Calculated properties

| Formula | Space group | Case | Method | Remark | E_vac − E_CBM [eV] | experimental value |
|---|---|---|---|---|---|---|
| Bi5SbTe9 | #8 | ultrathin sheet, layer count 2 | r2SCAN+D3(BJ) | doubtful | 4.30 | - |
| wurtzite AlSb | #186 | (10-10) surface, 15.1 Å thick film | PBE+D2 | - | 3.84 | AlSb (zincblende, F-43m): electron affinity = 3.65 eV |
| HfZrO4 | #59 | (010) surface, 7.2 Å thick film | RPBE | - | 2.18 | - |
| TlIn2P3 | P3m1 | (11-20) surface, 4.2 Å film | PBE | - | 3.52 | - |
| Al2CS | #160 | (11-20) surface, 3.4 Å thick film | LDA | - | 3.29 | - |
| CdZnSe2 | #160 | (11-20) surface, 4.1 Å thick film | PBE | - | 3.62 | - |
| ScInN2 | P4/mmm | (110) surface, 9.1 Å film | HSE06 | - | 3.29 | - |
| MgV2O6 | #12 | (010) surface, 3.5 Å thick film | LAK | - | 4.96 | - |
| Ga2NP | #156 | (11-20) surface, 3.5 Å thick film | PBEsol | - | 3.26 | - |
| Sr3P4 | #43 | (010) surface, 4.3 Å thick film | PBEsol | - | 1.92 | - |
| LiGaO2 | #33 | (100) surface, 8.1 Å thick film | HSE06@PBE | - | 3.33 | - |
| LiMgAs | P4/nmm | (100) surface, 7.9 Å film | PBE+D3(BJ) | - | 3.31 | - |
| MnVO4 | #31 | (100) surface, 4.3 Å thick film | WC | - | 5.89 | - |
| GaAlTe2 | #156 | ultrathin sheet, layer count 2 | r2SCAN+D3(BJ) | - | 3.72 | - |
| B3Al2As5 | #5 | (100) surface, 12.4 Å thick film | PBEsol | - | 3.62 | - |
| W4S3O5 | #8 | ultrathin sheet, 1L | PBE+D3(BJ) | doubtful | 3.81 | - |
| Si2GeSn | #156 | (11-20) surface, H-passivated thin film, t = 8.2 Å | PBE | - | 3.37 | - |
| chalcopyrite AgGaS2 | - | (110) surface, 10.0 Å thick film | PBE+D3(BJ) | - | 3.92 | - |
| CdZnSSe | #160 | (11-20) surface, 6.1 Å thick film | PBE0@PBE | - | 3.31 | - |
| Na4IrO4 | I4/m | (001) surface, 7.1 Å film | PBE | - | 3.38 | - |
| Al3Ga3As4Sb2 | #8 | (010) surface, 18.8 Å thick film | HSE06@PBE | - | 3.83 | - |
| In3PSb2 | #44 | (010) surface, 20.1 Å thick film | revTPSS | - | 4.25 | - |
| InGaAlAs3 | P3m1 | (11-20) surface, 4.2 Å film | PBEsol+D3 | - | 3.72 | - |
| InGaAl3As5 | #160 | (11-20) surface, 8.2 Å thick film | PBE | - | 4.02 | - |